PBEsol run on rhombohedral BaAg2Al intermetallic (R-3m, rhombohedral) (remark: without LO-TO splitting) finished: highest phonon wavenumber at q = 0 (without LO–TO splitting) = 260 1/cm
PET-OMat-S (machine-learned potential) run on trigonal GeLa3S2 (P-3m1, trigonal) (remark: without LO-TO splitting) finished: highest phonon wavenumber at q = 0 (without LO–TO splitting) = 226 1/cm
MACE-MPA-0 (machine-learned potential) run on NbV4Pt5 (P4/mmm) (remark: without LO-TO splitting) finished: highest phonon wavenumber at q = 0 (without LO–TO splitting) = 251 1/cm
PBEsol run on Hf3ZrRh2 (P4/mmm) (remark: without LO-TO splitting) finished: highest phonon wavenumber at q = 0 (without LO–TO splitting) = 190 1/cm
SevenNet-0 (machine-learned potential) run on rhombohedral CaPdZnGa intermetallic (R3m, rhombohedral) (remark: without LO-TO splitting) finished: highest phonon wavenumber at q = 0 (without LO–TO splitting) = 199 1/cm
MACE-MPA-0 (machine-learned potential) run on tetragonal Au2PdSn intermetallic (I-4m2, tetragonal) (remark: without LO-TO splitting) finished: highest phonon wavenumber at q = 0 (without LO–TO splitting) = 125 1/cm
MACE-MPA-0 (machine-learned potential) run on SrCa3Zn (Cm) (remark: without LO-TO splitting) finished: highest phonon wavenumber at q = 0 (without LO–TO splitting) = 147 1/cm
EAM (force field) run on hexagonal TiCu2Al intermetallic (P6_3/mmc, hexagonal) (remark: without LO-TO splitting) finished: highest phonon wavenumber at q = 0 (without LO–TO splitting) = 287 1/cm
PBEsol run on orthorhombic lead cadmium sulfide Pb2CdS3 (Imm2, orthorhombic) (remark: without LO-TO splitting) finished: highest phonon wavenumber at q = 0 (without LO–TO splitting) = 265 1/cm
SevenNet-0 (machine-learned potential) run on orthorhombic CaGa2Al intermetallic (Pnma, orthorhombic) (remark: without LO-TO splitting) finished: highest phonon wavenumber at q = 0 (without LO–TO splitting) = 259 1/cm
PBEsol run on tetragonal CaCu2GeSe4 (I-42m, tetragonal) (remark: without LO-TO splitting) finished: highest phonon wavenumber at q = 0 (without LO–TO splitting) = 268 1/cm
r2SCAN run on monoclinic thallium nickel oxide TlNi3O6 (C2/m, monoclinic) (remark: without LO-TO splitting) finished: highest phonon wavenumber at q = 0 (without LO–TO splitting) = 640 1/cm